First-principles data

Mg2Pd2In3 (C2/m) was studied in MACE-MPA-0 (machine-learned potential), where its enthalpy of formation equals -0.4 eV per atom.
Ga5Sb3Se3 (Pmm2) was studied in AM05 (remark: doubtful: it includes the strain energy of another functional's geometry), where its enthalpy of formation equals -0.3 eV per atom.
Within HSE06+D3(BJ), PtInF6 (C2/m) (remark: doubtful: it includes the strain energy of another functional's geometry) is found to have an enthalpy of formation of -1.7 eV per atom.
YbPd2 (Fd-3m) was studied in SCAN, where its enthalpy of formation equals -0.9 eV per atom.
monoclinic Cu2SiS3 (Cc) was studied in PBEsol, where its enthalpy of formation equals -0.5 eV per atom.
Within r2SCAN, Fe3In2Si3 (P-1) is found to have an enthalpy of formation of 0.1 eV per atom.
Within r2SCAN, KCuTe (P-6m2) is found to have an enthalpy of formation of -0.7 eV per atom.
Within SevenNet-l3i5 (machine-learned potential), Rh4Co6NiRu (P-1) is found to have an enthalpy of formation of 0.0 eV per atom.